DFT results

a free-standing (101) film of 5 cation layers cut from tetragonal (P42/nmc) HfO2, indexed on a 3.6 × 3.6 × 5.2 Å cell, with 6 H2O taken up on each face per 45 Å² cell; r2SCAN+rVV10 (remark: not checked against measurements); mean bond length in cation layer 1 (counted from the surface, mean of both faces) 2.116 Å; mean bond length in cation layer 2 (counted from the surface, mean of both faces) 2.138 Å; mean bond length in cation layer 3 (counted from the surface, mean of both faces) 2.138 Å
free-standing (010) slab of antipolar orthorhombic (Pbca) ZrO2 with 6 cation layers, hkl in the 10.1 × 5.3 × 5.1 Å cell setting, 2 H2O/51 Å² adsorbed on each face; r2SCAN+rVV10 (remark: not checked against measurements); mean bond length in cation layer 1 (counted from the surface, mean of both faces) 2.126 Å; mean bond length in cation layer 2 (counted from the surface, mean of both faces) 2.145 Å; mean bond length in cation layer 3 (counted from the surface, mean of both faces) 2.149 Å
Pca2_1 Hf0.5Zr0.5O2 (011) slab in vacuum (8 cation layers), polarization along the c axis, alternating Hf/Zr layers, per 37 Å² surface cell: 4 adsorbed H2O per side, 1 H⁺ moved from the positive to the negative side; r2SCAN+rVV10 (remark: not checked against measurements); mean bond length in cation layer 1 (counted from the polarization's positive face) 2.112 Å; mean bond length in cation layer 2 (counted from the polarization's positive face) 2.149 Å; mean bond length in cation layer 3 (counted from the polarization's positive face) 2.139 Å; mean bond length in cation layer 4 (counted from the polarization's positive face) 2.140 Å; mean bond length in cation layer 5 (counted from the polarization's positive face) 2.139 Å; mean bond length in cation layer 6 (counted from the polarization's positive face) 2.140 Å